Computed values

We ran RPBE on W diffusion along the symmetric tilt grain boundary of hcp Ru with boundary plane (112̄1) and tilt axis [11̄00] (remark: the same calculation in r2SCAN missed its lab check) and found that its segregation energy relative to the most stable site in bulk Ru (negative = favourable) is -0.15 eV.
When H diffusion along the coincidence interface of Ru(0001) with N-terminated WC-type TaN(0001) (periodic interface cell with 16:13 surface cells, 13.9° between the lattices, TaN strain 2.2% × 2.2%) is calculated with r2SCAN (remark: this method missed its lab check; an idealized interface), the segregation energy relative to the most stable site in bulk Ru (negative = favourable) is 0.03 eV.
We ran RPBE on H diffusion along the coincidence interface of Ru(0001) with N-terminated TiN(111) (matched at 16:13 surface cells, rotated by 13.9°, TiN strained by 0.3% and 0.3%) (remark: the same calculation in r2SCAN missed its lab check; an idealized interface) and found that its segregation energy relative to the most stable site in bulk Ru (negative = favourable) is 0.02 eV.